Computed values

[HSE06] N-Ga2Al dangling bond near the polar Al0.25Ga0.75N/Si3N4 interfaces, 1.0 Å into the Al0.25Ga0.75N from interface 2, the N face, (000-1), of Al0.25Ga0.75N against Si3N4, total charge 0, reaction: N-H + H′2 → N-H′ + HH′ (remark: one path at one site in one model; an end point may not be fully relaxed; the path dips below its end; not checked against measurements): E_final − [E(isolated neutral passivated site) + E(H2, gas)] = 0.88 eV